Computed values

| compound | symmetry | theory | remark | result |
|---|---|---|---|---|
| PbCd₂S₃ | Imm2, No. 44 | PET-OMAD-S (machine-learned potential) | - | mean atomic volume 27.7 Å3/atom |
| Pt₂CoNi | C2/m, No. 12 | DFT (PBEsol) | - | lowest ω_opt(Γ) (< 0 if imaginary) 119.8 cm^-1 |
| La₄Cu₂LiZnSi₄ | Imm2, No. 44 | DFT-LDA | - | calculated E_gap 0.00 eV |
| Cs2ZnGeCl6 | Fm-3m | DFT (PBEsol) | without LO-TO splitting | ω_max(Γ) 267 cm^-1 |